Computed values

## substitutional Sn at the Ti site 3.1 Å below the Si/Ti-terminated TiSi(210) surface, lattice constants b < c < a
rev-vdW-DF2 results
height h of Sn above the top atoms of the bare surface: -2.43 Å
distance of Sn from the ideal lattice position: 0.73 Å
closest tin–silicon contact distance: 2.69 Å
closest tin–titanium contact distance: 2.72 Å
net Bader charge of Sn: -0.01 e
greatest distance moved by a host atom: 0.85 Å

## GaAs (F-43m) with Hg on 3.12% of the Ga sites (6.9×10²⁰ cm⁻³), periodic array of neutral dopants, at the undoped r2SCAN lattice, no spin-orbit coupling
r2SCAN results
remark: not checked against measurements
VBM position above E_F: 0.203 eV
conduction band minimum relative to the Fermi level: 1.023 eV

## gaseous VH2, name: vanadium dihydride
binary-encounter-Bethe (BEB) theory on G0W0 levels//ωB97X-D3(BJ) results
remark: not checked against measurements
maximum total ionisation cross section by electron impact: 5.83 Å²
energy of the electron-impact ionisation cross-section maximum: 66 eV

## Si dangling bond (backed by two O and one Si) with added Br near the interface of SiO2 on Si(001) (model 2), 0.9 Å into the a-SiO2 from interface 1
HSE06 results
remark: one site in one model; the defect moves or rebonds away from this site; the site was built around H, so may be tight; a lower structure may be missing; its depth differs with its charge; not checked against measurements
defect passivation energy with chemical potentials set by Br2 molecules (Fermi energy at Si midgap, negative if exothermic): -1.23 eV
HBr passivation energy E_pass with 1/2 H2 evolved (E_F = E_v + E_g/2 of Si, exothermic if negative): -0.69 eV

## polar orthorhombic (Pca21) Hf0.5Zr0.5O2 with Sn on 6.25% of the cation sites, (001) film at -2% biaxial strain, one quasi-random Hf15Zr15Sn2O64 cell, uniform polarization reversal with the polar and spacer layers swapping roles
r2SCAN results
remark: the same calculation in r2SCAN+rVV10 missed its lab check; real films switch at far lower fields
homogeneous-switching coercive field from the path's steepest slope, forward: 15.5 MV/cm
intrinsic coercive field from the maximum slope of the switching path, backward: 15.4 MV/cm

## a-Ga-Zn-O (cation ratio Ga:Zn = 1:1), O atom (bonded to 1 Ga and 3 Zn; to 1 Ga and 2 Zn without the defect; 2.04 Å from the defect) at interstitial H (charge -1; as a hydroxyl; nearest metals Ga at 2.5 Å, Zn at 2.6 Å, Zn at 2.8 Å, Zn at 2.8 Å and Ga at 3.1 Å)
r2SCAN results
remark: such values missed their lab check; a learned potential made the glass; metals trap two of the electrons; includes a lasting rearrangement of the glass
nuclear quadrupole coupling constant C_Q of ¹⁷O: 5.82 MHz
EFG tensor asymmetry: 0.49

## monoclinic gallia, complex of Sn incorporated on the Ga sublattice and C incorporated on the O sublattice, charge 0, spin 1/2, on the Ga site with 6 O at a mean 2.00 Å and the O site with 3 Ga at a mean 1.87 Å, about Cs symmetry, nucleus: Ga with 6 O at 1.95 to 2.11 Å, 3.36 Å from the atom with the most spin
HSE06 results
remark: this charge is never the stable one; the isotropic part lacks core polarization
⁶⁹Ga isotropic hyperfine coupling: -8.08 MHz
anisotropic part (A∥ − a_iso)/2 of the ⁶⁹Ga hyperfine interaction: 0.35 MHz

## a-In-Zn-O (cation ratio In:Zn = 2:1), O atom (bonded to 3 In; 2.91 Å from the defect) at an O vacancy with one H 4.4 Å away (charge -1; as H on metal; the missing O was bonded to 2 In and 2 Zn; the metals nearest to the vacant site are In at 1.8 Å, In at 2.0 Å, Zn at 2.2 Å, Zn at 3.2 Å and In at 3.5 Å)
LAK on r2SCAN geometries results
remark: such values missed their lab check; a learned potential made the glass; the structure isn't a minimum in HSE06; it may ionize in a larger cell; metals trap two of the electrons, and in HSE06 such forms are almost never as stable as charge +1
nuclear quadrupole coupling constant C_Q of ¹⁷O: 4.50 MHz

## Co2Si (dicobalt silicide) in Pnma, orthorhombic, random distribution of cobalt vacancies, 9% of Co sites or 6.2 defects per 100 total sites, initial magnetic moments parallel
PBEsol results
remark: any ferromagnetism of this host is weak, and may not be real
g(E_F), electronic density of states per atom at the Fermi level: 0.88 states/(eV atom)

## the gas-phase dissociative electron attachment e⁻ + PMe2(NiPr2) → PMe(NiPr2) + CH3⁻
ωB97M-V//ωB97X-D3(BJ) results
remark: not checked against measurements
0 K thermochemical limit for the reaction: 3.00 eV

## antiferrodistortive strontium titanium oxide, Ni incorporated on the Ti sublattice, charge -2, spin 1, about C4h symmetry, nucleus: Ni with 6 O at 2.04 Å, part of the defect and with the most spin
r2SCAN on HSE06 geometries results
remark: some of the distortion may be the host's own
net spin within the atom's Voronoi cell: 1.670 electrons

## free-standing (10-10) film of 4 cation layers cut from hexagonal (P-3m1) La2O3, indexed with a = 3.9 Å, b = 3.9 Å, c = 6.1 Å, (2×1) slab, each surface with 2 adsorbed H2O per 48 Å²
r2SCAN on r2SCAN+rVV10 geometries results
remark: not checked against measurements
ΔE vs. bulk hexagonal (P-3m1) plus isolated H2O at 0 K: -11.4 meV per cation